Computed values

- uncharged aqueous species [MoO2(C6H4NO2)(OH)(H2O)], distorted octahedral, singlet, ligand bound by 1 carboxyl O and 1 ring N; ligand, in any protonation state: picolinate: B3LYP-D4/C-PCM with no outer waters bond length from Mo to the ligand's carboxyl O 2.051 Å, bond length from Mo to the ligand's ring N 2.318 Å, shortest bond length from Mo to oxo 1.697 Å, longest bond length from Mo to oxo 1.710 Å, bond length from Mo to hydroxide 1.901 Å, bond length from Mo to water 2.400 Å